Calculated properties

TASK run on cubic palladium diselenide, Mg replacing Pd (Mg(Pd)), sublattice concentration 1/8 finished: electronic density of states near the Fermi level (within about 0.4 eV) = 0.504 states/eV per atom
HSE06 run on orthorhombic Ag2SeSnTe2 [#36] finished: calculated E_g (direct) = 0.605 eV
SevenNet-l3i5 (machine-learned potential) run on monoclinic Ga2N2OSZn2 [#6] finished: atomic volume = 13.8 Å3/atom
GGA-PBEsol run on trigonal Rh2Sc3 [#164], (0001) face, slab thickness = 11.0 Å (remark: doubtful) finished: electronic density of states near the Fermi level (within about 0.2 eV) = 0.782 states/eV per atom
PET-OMat-S (machine-learned potential) run on TiCo2Al2 [R3m], Au substituting for Co (next to 6 Al and 6 Co), 1 in 14 finished: energy of substitution = -0.06 eV
HSE06 run on monoclinic Ag2In3 [#12], (100) face, slab thickness = 9.0 Å finished: electronic density of states near the Fermi level (within about 0.2 eV) = 0.339 states/eV per atom
r²SCAN run on Ti2Fe3Pt4 [C2/m], (001) surface, 15.3 Å film (remark: doubtful) finished: surface energy per unit area = 2.27 J/m^2
AM05 run on tetragonal Au8ScTa [#83] (remark: doubtful: it includes the strain energy of another functional's geometry) finished: mixing energy relative to TaAu4 and ScAu4 in the I4/m structure = -26.65 meV/atom
GGA-PBEsol run on Ni5O8 [R-3m], neutral Cu interstitial, 26-atom cell (remark: doubtful: the cells may be in different spin or electronic states, so their differences needn't come from the stated change) finished: electronic density of states near the Fermi level (within about 0.4 eV) = 0.449 states/eV per atom, spin polarization ratio near the Fermi energy = 10.63 %, maximum atom-resolved spin moment = 1.288 Bohr magnetons
GGA-PBEsol run on cubic NTi3Zr [#221], neutral Zr-on-Ti antisite defect (Zr(Ti)), cell size N_atoms = 40 finished: electronic density of states near the Fermi level (within about 0.4 eV) = 0.930 states/eV per atom
r²SCAN+rVV10 run on hexagonal CInTiV [#186], (11-20) face, slab thickness = 7.6 Å finished: WF = 3.74 eV
LDA run on monoclinic GeK3Se3 [#12], neutral F interstitial (F(i)), cell size N_atoms = 28 (remark: doubtful) finished: total spin magnetic moment of the cell = 0.000 Bohr magnetons, maximum atom-resolved spin moment = 0.000 Bohr magnetons
r²SCAN-L run on cubic Rh7W [#225], neutral W-on-Rh antisite defect (W(Rh)) (next to 12 Rh), 32-atom host supercell, Rh-rich regime (remark: doubtful) finished: formation energy E_f = -0.20 eV
r²SCAN run on triclinic As3Ca2Zn2 [#2], neutral Ca vacancy defect (Vac(Ca)) (10-fold site), 28-atom cell, chemical potentials of the pure elements finished: formation energy E_f = 4.11 eV
r²SCAN run on Ga2BN2P [Imm2] (remark: doubtful) finished: CBM effective mass = 0.35 m0
r²SCAN run on Ta3Al2C [P4132], Sc substituting for Ta, 1 in 12 finished: cell parameter a = 7.082 Å, average distance from the dopant site to its 2 nearest neighbors = 2.251 Å, ΔV/V (per-atom volumes) = 0.980 %